We ran LAK ΔSCF on r2SCAN geometries on an In atom (with a share of the trapped electrons; neighbours O at 2.16, 2.16, 2.24 and 2.48 Å; nearest metal In at 2.73 Å; 2.77 Å from the defect) at interstitial H (charge -1; as a hydroxyl; nearest metals In at 2.7 Å, In at 2.8 Å, In at 2.9 Å, Ga at 2.9 Å and Ga at 2.9 Å) in amorphous indium gallium zinc oxide with an atomic ratio of In:Ga:Zn = 2:1:1 (remark: not checked against measurements; a learned potential made the glass; metals trap two of the electrons, and in HSE06 such forms are almost never as stable as charge +1; includes a lasting rearrangement of the glass; without the cell's charged background, about 0.2 eV higher per unit of positive charge) and found that its core-level In 3d binding-energy shift (relative to its element's mean in the defect-free film) is -0.02 eV.
We ran HSE06 on r2SCAN geometries on a Ga atom (bonded to 4 O; 2.90 Å from the defect) at interstitial H (charge -1; as H on metal; nearest metals Ga at 1.7 Å, Ga at 2.0 Å, Ga at 2.2 Å, Ga at 2.7 Å and Ga at 2.9 Å) in amorphous gallium-zinc oxide (5:1 Ga:Zn) (remark: such values missed their lab check; a learned potential made the glass; usually not the lowest form at this charge) and found that its quadrupole coupling C_Q of ⁷¹Ga is -19.0 MHz.
When a Co-for-Al substitution (CoAl) in B3 aluminum monophosphide (q = -1, spin state 2S = 3) is calculated with DFT-PBEsol, the on-site force constant of Co (in any direction) is 10.7 eV/Å².
When CH$_3$CH$_2$CH adsorbed on the (110) facet of Al$_3$Ti with Al as the terminating layer is calculated with r2SCAN+rVV10//rev-vdW-DF2 (remark: the same calculation in rev-vdW-DF2 missed its lab check), the formation energy (against CH4(g) and H2(g)) is 2.38 eV.
We ran RPBE//rev-vdW-DF2 on the formation of 2 H* from surface-bound H$_2$ on the (111) facet of Rh with 2.5 Cp rings per nm² already adsorbed (in-plane cell area 1.57 nm²) (remark: an adsorbed state may be short-lived; the reactant is unbound in this method, so this means little; the top lies below the separated reactants or products) and found that its activation barrier from the adsorbed reactant is -0.05 eV.
When an isolated Ar⁰–Ga⁰ atom pair (zero of energy at infinitely separated atoms, lowest electronic state obtained) is calculated with scalar-relativistic Hartree-Fock (remark: not checked against measurements), the interaction energy (1.8 Å apart) is 5.312 eV, the interaction energy (2 Å apart) is 2.919 eV, the interaction energy (2.2 Å apart) is 1.673 eV, the interaction energy (2.4 Å apart) is 0.980 eV, the interaction energy (2.6 Å apart) is 0.577 eV and the interaction energy (2.8 Å apart) is 0.338 eV.
We ran scalar-relativistic CCSD(T) on an isolated pair of neutral In and Hg atoms (lowest electronic state found, classical scattering by the repulsive part of the potential, by centre-of-mass energy) (remark: not checked against measurements) and found that its momentum-transfer cross section (at 100 eV) is 5.88 Å² and its momentum-transfer cross section (at 300 eV) is 3.86 Å².
When MeSH adsorbed on Ir(111), with a quarter layer of O in fcc hollows (2×2) (not dissociated, surface concentration 0.98E14 cm-2) is calculated with r2SCAN+rVV10, the net Bader charge on the adsorbate is 0.29 e and the work function change on adsorption is -1.00 eV.
When the reaction [C2H3O2]* + Hf(NO3)4 → NO3* + [C2H3O2]Hf(NO3)3 at a full inhibitor layer of acetic acid (bound by AcOH + OH* → C2H3O2* + H2O; 3.4 per nm²) on amorphous SiO$_2$ with 4.1 OH/nm² (A = 1.45 nm² per cell) is calculated with optB88-vdW//r2SCAN+rVV10 (remark: not checked against measurements; an unconfirmed saddle; one patch of a glass that a learned potential made; the slab has a lower form), the transition-state energy (relative to the separated reactants) is 0.15 eV and the activation barrier (from the adsorbed state) is 1.74 eV.
We ran rev-vdW-DF2//r2SCAN+rVV10 on SF6 adsorbed on a free monolayer of MoS2 (coverage 0.72 per nm², intact) (remark: not checked against measurements) and found that its adsorption energy (negative if bound) is -0.18 eV.
When the reaction [C2H3O2]* + MoCl5 → Cl* + [C2H3O2]MoCl4 at a full inhibitor layer of acetic acid (bound by AcOH + NH2* → C2H3O2* + NH3; 4.3 per nm²), less one molecule per cell, on amorphous Si$_3$N$_4$ film surface with NH$_2$ and NH site densities of 4.3 and 4.3 nm⁻², respectively (A = 1.16 nm² per cell) is calculated with HSE06-D3(BJ)//r2SCAN+rVV10 (remark: not checked against measurements; its edge-sharing tetrahedra may be unusually reactive; one patch of a glass that a learned potential made; the slab has a lower form), the transition-state energy (relative to the separated reactants) is 0.99 eV, the activation barrier (from the adsorbed state) is 2.31 eV and the reaction energy (from the separated reactants to the separated products) is -0.03 eV.
When magnesium- and titanium-codoped wurtzite GaN, with 8.33% and 8.33% of cation sites occupied, respectively (zero stress, one Ga$_{40}$Mg$_4$Ti$_4$N$_{48}$ SQS supercell, coherent switching path through the planar layered-hexagonal structure) is calculated with DFT-r2SCAN (remark: the same calculation in r2SCAN+rVV10 missed its lab check; real films switch at far lower fields), the intrinsic coercive field from the path's steepest slope (forward) is 33.5 MV/cm and the intrinsic coercive field from the path's steepest slope (backward) is 32.5 MV/cm.
We ran r2SCAN on r2SCAN+rVV10 geometries on a slab model of the orthorhombic Pca21 Hf$_{0.5}$Zr$_{0.5}$O$_2$ (011) surface (free-standing, 8 cation layers) (polar axis along c, alternating Hf and Zr planes, 3 H$_2$O adsorbed on each surface and 1 H⁺ transferred from the positive to the negative surface per 37 Å² cell) (remark: not checked against measurements; rough, as the bare film leaves this phase) and found that its energy change from the bare film (per cell, taking up H2O, negative if favorable) is -7.152 eV.
We ran DFT-PBEsol on Cr GB diffusion in fcc Au (along the Σ7 (321)[-111] symmetric tilt GB) (remark: the same calculation in r2SCAN missed its lab check) and found that its energy of the substitutional Cr above the most stable state of Cr there is 0.00 eV, its energy of the pair of substitutional Cr and a vacancy on Au sites above the most stable state of Cr there is 0.35 eV and its energy of the Cr interstitial or interstitialcy above the most stable state of Cr there is 0.76 eV.
When AlCl3(ads) on diamond(111) with one C–H bond per topmost C atom (coverage 1.14 per nm², intact) is calculated with r2SCAN+rVV10, the deformation energy of the surface is 0.02 eV, the deformation energy of the adsorbate is 0.07 eV, the interaction energy of the deformed adsorbate and surface is -0.56 eV, the nonlocal dispersion term of the adsorption energy is -0.33 eV, the zero-point energy change on adsorption is 0.01 eV and the highest harmonic wavenumber of the adsorbate is 600 cm-1.
We ran HSE06 on r2SCAN geometries (VASP) on interstitial Li at the extrinsic stacking fault on (111) in Si [Fd-3m] (charge +1, relative to its lowest site in the bulk) (remark: not checked against measurements) and found that its site energy (0.4 Å from the fault's middle, beside 4 Si) is -0.024 eV and its site energy (3.2 Å from the fault's middle, beside 6 Si) is -0.122 eV.
We ran LAK on r2SCAN geometries on an O atom (neighbours Zn at 1.94 Å (which has 4 O), Zn at 2.00 Å (4 O), Zn at 2.02 Å (4 O), Zn at 2.15 Å (5 O); 2.38 Å from the defect) with the most spin in its sphere at interstitial H (charge 0; as H on metal; nearest metals Zn at 1.7 Å, Zn at 1.7 Å, Zn at 2.6 Å, Zn at 3.3 Å and Ga at 3.4 Å) in amorphous In-Ga-Zn oxide (In:Ga:Zn = 1:3:6) (remark: a learned potential made the glass; the structure isn't a minimum in HSE06; this form is never the stable one in HSE06) and found that its isotropic ¹⁷O hyperfine coupling is -50.0 MHz, its principal ¹⁷O hyperfine value (smallest in size) is -5.0 MHz, its principal ¹⁷O hyperfine value (middle in size) is -5.0 MHz and its principal ¹⁷O hyperfine value (largest in size) is -142 MHz.
We ran r2SCAN+rVV10 with HSE06 band edges on a Cr-for-In substitution (CrIn) in cubic ordered In$_{0.75}$Al$_{0.25}$As [P-43m, cubic] (ordered alloy) (remark: this method missed its lab check) and found that its highest stable charge is 1 e and its lowest stable charge is -1 e.
We ran rev-vdW-DF2//r2SCAN+rVV10 on the etch step F(g) → F (on its neighbour Ge), with none of the surface's bonds parted (the first reaction of F• near the Ge-Ge back bond of (*Ge)GeF3; once the site has reacted with 2 F2) on Si0.5Ge0.5(100)-(2×1), with one F on each dimer atom (1.22 nm² cell) (remark: r2SCAN+rVV10 missed its lab check on barriers; a barrierless path may exist; a lower path may exist; another bond may react more easily; its electronic state is in doubt; one random arrangement of the alloy; semilocal DFT tends to lower or remove radicals' barriers; the etchant has already bound at the start; the product is barely a minimum; the saddle covers only part of the step; the saddle may be that of another motion) and found that its reverse barrier is -0.02 eV.
When a Ga atom (neighbours O at 1.80, 1.82, 1.86 and 1.88 Å; nearest metal Ga at 2.75 Å; 4.09 Å from the defect) at interstitial H (charge 0; as H on metal; nearest metals Zn at 1.6 Å, Ga at 3.5 Å, Ga at 4.1 Å, Ga at 4.2 Å and In at 4.4 Å) in a-InGaZnO$_4$ (low density, 4.75 g/cc) is calculated with LAK on r2SCAN geometries (remark: a learned potential made the glass; this form is never the stable one in HSE06), the net s spin on the atom (in its PAW sphere) is -0.001 electrons, the net p spin on the atom (in its PAW sphere) is 0.002 electrons and the net d spin on the atom (in its PAW sphere) is 0.003 electrons.
We ran LAK on r2SCAN geometries on an O atom (bonded to 2 In and 2 Zn at 1.95 to 2.17 Å) in amorphous indium gallium zinc oxide with an atomic ratio of In:Ga:Zn = 3:1:2 (quenched structure 7, no defects) (remark: such values missed their lab check; a learned potential made the glass) and found that its quadrupole coupling C_Q of ¹⁷O is 1.40 MHz.
When the reactant complex of the gas-phase protolysis NiCl2 + N2H4 → Ni(NH2NH)Cl + HCl (triplet) is calculated with PW6B95-D3(BJ)//ωB97X-D3(BJ) (remark: not checked against measurements), the enthalpy at 298 K relative to the separated reactants is -125.4 kJ/mol.
We ran LAK ΔSCF on r2SCAN geometries on an O atom (of a hydroxyl; neighbours Ga at 1.83 Å (which has 4 O), Ga at 2.07 Å (5 O); H at 0.983 Å; 0.98 Å from the defect) at interstitial H (charge +1; as a hydroxyl; nearest metals Ga at 2.3 Å, Ga at 2.6 Å, Ga at 2.6 Å, Ga at 2.7 Å and Ga at 2.9 Å) in amorphous indium-gallium oxide (1:5 In:Ga) (remark: a learned potential made the glass; without the cell's charged background, about 0.2 eV higher per unit of positive charge) and found that its core-level O 1s binding-energy shift (relative to its element's mean in the defect-free film) is 1.19 eV.
We ran scalar-relativistic Hartree-Fock on an isolated pair of neutral He and S atoms (lowest electronic state found, classical scattering by the repulsive part of the potential, by centre-of-mass energy) (remark: not checked against measurements) and found that its momentum-transfer cross section (at 100 eV) is 1.09 Å², its momentum-transfer cross section (at 300 eV) is 0.523 Å², its momentum-transfer cross section (at 1000 eV) is 0.166 Å² and its momentum-transfer cross section (at 3000 eV) is 0.0479 Å².